DFT results

With r²SCAN, we obtain for ZnAu2SiTe4 [I-4] an energy of formation of -0.2 eV/atom.

With HSE06, we obtain for Rb2Mg6O7 [P42/mnm] an energy of formation of -2.2 eV/atom.

With r²SCAN, we obtain for Rb2YF5 [Pnma] an energy of formation of -3.8 eV/atom.

Calculations on Cs2AuPO4 [C2/m] with r²SCAN yield an energy of formation of -1.9 eV/atom.

With r²SCAN, we obtain for HfOs2 [P63/mmc] an energy of formation of -0.4 eV/atom.

With r²SCAN+U, we obtain for SrMn(CO3)2 [R-3] an energy of formation of -2.2 eV/atom.

Calculations on Hf2ReCu [Fm-3m] with r²SCAN yield an energy of formation of -0.3 eV/atom.

Calculations on ScZr2N3 [Immm] with r²SCAN yield an energy of formation of -2.1 eV/atom.

With HSE06, we obtain for Cu2WSe4 [I-42m] an energy of formation of -0.4 eV/atom.

Calculations on ScMn2 [Cmcm] with r²SCAN yield an energy of formation of -0.1 eV/atom.

Calculations on BaGeN2 [Cmce] with r²SCAN yield an energy of formation of -0.7 eV/atom.

Calculations on Na4WO5 [P21/c] with r²SCAN yield an energy of formation of -2.2 eV/atom.